formula	symmetry	case	functional	remark	result
fluorinated m-HfO₂(1̄11) slab with 18.3 F atoms per nm² of surface	-	C atom (in C2H6, which has no bond to the surface; bonded to 3 H and C; one of 2 alike) of reacted AlMe3 (split into CH3Al (on F) and C2H6 (with no bond to the surface)), coverage 0.76 per nm²	r2SCAN ΔSCF on r2SCAN+rVV10 geometries	not checked against measurements; the surface is metastable, as it has a lower form; other products may be lower	core-level C 1s binding-energy shift (relative to C bonded to 3 H and Al in gaseous AlMe3) 1.31 eV; initial-state part of the C 1s shift (relative to C bonded to 3 H and Al in gaseous AlMe3) 1.87 eV; final-state (screening) part of the C 1s shift (relative to C bonded to 3 H and Al in gaseous AlMe3) -0.56 eV
Ru(0001) fully covered with fcc-site H	-	N atom (in C8H25N4Ti, which has no bond to the surface; bonded to 2 C and Ti; one of 3 alike) of reacted Ti(NMe2)4 (turned into C8H25N4Ti (with H from the slab, with no bond to the surface)), coverage 0.99 per nm²	r2SCAN on r2SCAN+rVV10 geometries	other products may be lower	Bader charge of N (ground state) -1.27 e; range of the initial-state N 1s shifts over the like atoms (highest less lowest) 0.21 eV
O interstitial in amorphous InGaZnO₄ (cooling rate 270 K/ps)	-	at a site where it rests at charge 0 as a peroxide ion, with O bonded to Zn at 2.00 Å, In at 2.07 Å, Ga at 2.30 Å, and O bonded to Ga at 1.95 Å, In at 2.31 Å, In at 2.56 Å	HSE06 (relaxed in HSE06)	a learned potential made the glass; not checked against measurements, and a related check on crystals missed; one site in one model; includes a lasting rearrangement of the glass	effective correlation energy U -0.58 eV
clean Mo(110)	-	ordered monolayer of the carboxylic acid C7H6O2 (R-COOH → RCOO* + ½ H2, R = phenyl), 4.77 molecules per nm², 2 per cell	r2SCAN+rVV10 on rev-vdW-DF2 geometries	this kind of calculation missed its lab check; such changes were mostly too negative; a carboxylate has bent over, and binds through its carbon too	change in work function on coating -1.46 eV
molybdenite (MoS₂)	P6₃/mmc	point defect Pdᵢ	r2SCAN+rVV10	-	distance from the Pd atom to its nearest neighbour, S (charge 0) 2.20 Å
decomposition SiICH₂CHCH₂* → SiCH₂CHCH₂* + I* over MnP-structured RhSi (011), Si termination, axes b < a < c	-	-	r2SCAN+rVV10//rev-vdW-DF2	not checked against measurements	reaction energy (each species adsorbed separately) 0.02 eV
indium gallium oxide (amorphous, 1 In per 5 Ga)	-	O atom (bonded to 3 Ga; 3.74 Å from the defect) at interstitial H (charge -1; as a hydroxyl; nearest metals Ga at 2.6 Å, Ga at 2.6 Å, In at 2.8 Å, Ga at 3.1 Å and Ga at 3.1 Å)	DFT (r2SCAN)	such values missed their lab check; a learned potential made the glass; metals trap two of the electrons, and in HSE06 such forms are almost never as stable as charge +1	quadrupole coupling C_Q of ¹⁷O 3.72 MHz; field-gradient asymmetry η 0.67
amorphous SiO₂ structure of typical density obtained via bond-switching moves	-	one CO2 molecule, at one cell's lowest site, centred 2.97 Å from the nearest atom of the undisturbed glass, closest contact C to O 2.98 Å	PBE0-D3(BJ) on r2SCAN+rVV10 geometries	not checked against measurements; the glass is a bond-switching model	solution energy (from the free gas, negative if bound) -0.46 eV
F-covered amorphous Al₂O₃ (7.2 F atoms/nm²)	-	reaction Al* + F* + H(Me2amd)(g) → Al(Me2amd)* + HF(g) (Me2amd = N,N'-dimethylacetamidinate) at a top Al atom (originally bonded to 2 O and 2 F), 1.11 nm² cell	RPBE//r2SCAN+rVV10	not checked against measurements; one patch of a glass that a learned potential made; the surface is metastable, as it has a lower form	reaction energy of the ligand's uptake 0.46 eV
clean Pt(111)	-	reaction Mo(NtBu)2(NMe2)2 → Mo(NtBu)2(NMe2)* + NMe2* (Mo(NtBu)2(NMe2)2 = bis(tert-butylimido)bis(dimethylamido)molybdenum), 1.07 nm² cell	rev-vdW-DF2//r2SCAN+rVV10	r2SCAN+rVV10 missed its lab check on barriers; its electronic state is in doubt; the saddle may be that of another motion	activation barrier (from the adsorbed state) 0.38 eV; transition-state energy (relative to the separated reactants) -2.59 eV
amorphous Ga₂O₃	-	O atom (bonded to 4 Ga at 1.94 to 2.04 Å), defect-free, quenched sample 4	HSE06 on r2SCAN geometries	such values missed their lab check; a learned potential made the glass	quadrupole coupling C_Q of ¹⁷O 2.45 MHz
AlSb	F-43m	Hf on Al's site, with the pure elements as reservoirs	rev-vdW-DF2 with HSE06 band edges	not checked against measurements	formation energy with Fermi level in mid gap 1.66 eV; most stable charge with Fermi level in mid gap 1 e
solid LaF₃	P-3c1	etch reaction LaF3(s) + Hhfac(g) → LaF2(hfac)(g) + HF(g)	rev-vdW-DF2//r2SCAN+rVV10	only r2SCAN+rVV10 has a lab check's verdict	overall reaction energy per atom removed 3.49 eV
elementary step Pt(CO)₂* → Pt(CO)* + CO* on Si-terminated PtSi(011) (b < a < c setting)	-	-	r2SCAN+rVV10//rev-vdW-DF2	this method puts whole depositions too far uphill	reaction energy (each species adsorbed separately) 0.28 eV
Si(100)-2×1 with both atoms of every dimer capped by a single H	-	reaction Si-H* + AlCl3 → Si-AlCl2* + HCl (ligand exchange on a hydrogen-ended surface), 1.18 nm² cell	transition-state theory on rev-vdW-DF2//r2SCAN+rVV10	not checked against measurements; the products lie above the transition state	log10 of the rate constant of crossing the barrier in s⁻¹ (from the adsorbed state, 300 °C) 1.2; log10 of the rate constant of crossing the barrier in s⁻¹ (from the adsorbed state, 400 °C) 2.9
CCN surface species on a TaSi₂(101̄2) slab with silicon termination	-	-	rev-vdW-DF2	the surface itself rearranges	net Bader charge on the adsorbate -2.07 e; work function change on adsorption (one adsorbate per 1.53 nm²) -0.11 eV; highest harmonic wavenumber of the adsorbate 1781 cm-1
Rh	Fm3̄m	-	RPBE on rescaled r2SCAN geometries	not checked against measurements	bulk ballistic conductance per area at 300 K (along [10-1]) 2.26 ×10¹⁵ S/m²
adsorbed H₂O on β-Si₃N₄(0001) with surface densities of 6.0 nm⁻² NH₂ and 6.0 nm⁻² NH	-	coverage 0.67 per nm², intact	r2SCAN+rVV10	-	deformation energy of the surface 0.23 eV; deformation energy of the adsorbate 0.02 eV; interaction energy of the deformed adsorbate and surface -0.82 eV; nonlocal dispersion term of the adsorption energy -0.12 eV; zero-point energy change on adsorption 0.11 eV; highest harmonic wavenumber of the adsorbate 3458 cm-1
first intermediate in the aqueous cleavage of the Si-N bond of Si(NH2)2F-NHSiH3 (a cluster model of silicon nitride) by water (helped by NH4⁺)	-	3 further explicit waters, etchant at 1 mol/L, associative path; at this point: adduct	B3LYP-D4/C-PCM	-	Si-N distance (bond to the leaving group) 1.732 Å; Si-O distance (new bond) 1.962 Å; angle between the new bond and the bond to the leaving group 88 degrees
bare TiN(100)	-	ordered monolayer of the carboxylic acid C3H6O2 (R-COOH → RCOO* + ½ H2, R = ethyl), 3.74 molecules per nm², 1 per cell	BEEF-vdW on rev-vdW-DF2 geometries	not checked against measurements	reaction energy per molecule (from the uncoated surface and the gas, negative if favourable) -2.16 eV; work function of the uncoated surface 3.15 eV
perovskite-type SrHfO₃	-	(110) film at +2% biaxial strain, space group Pnma	HSE06 on r2SCAN+rVV10 geometries	not checked against measurements	calculated band gap 5.6 eV
polar orthorhombic (Pca21) Hf0.5Zr0.5O2 with Ba on 3.12% of the cation sites and compensating vacancies on 1.56% of the O sites	-	stress-free, one quasi-random Zr16Hf15BaO63 cell, uniform polarization reversal through the tetragonal structure	r2SCAN+rVV10	-	mean travel of the anions relative to the cations 0.516 Å; effective charge of an anion over its travel -1.97 e
the reaction Al(CH3)2Cl* → Al(CH3)2* + Cl* on Al-terminated θ-CuAl2(001) precovered with 6.8 CH3 per nm²	-	1.46 nm² cell	harmonic transition-state theory on RPBE//rev-vdW-DF2	the surface itself rearranges; the layer rearranges into a higher form than its reference, and a lower one may exist; the saddle is mainly another motion than the bond's breaking	log10 of the backward rate constant in s⁻¹ (300 °C, per site at unit coverages) 7.4; log10 of the reaction probability per collision from the gas (300 °C, if the layer doesn't block it) -26.4
AlAs	-	O(As)–Hᵢ pair, charge 0, Cs symmetry, local vibrational mode: the 2nd highest of 10 found about its light atoms, a bend or wag of H across its bonds to Al and Al	DFT (r2SCAN)	further local modes may be missing	harmonic wavenumber 751 cm-1; harmonic wavenumber (64-site cell, one k-point) 767 cm-1; harmonic wavenumber (D in place of the defect's H) 556 cm-1; harmonic wavenumber (¹⁸O in place of ¹⁶O at the defect's O) 749 cm-1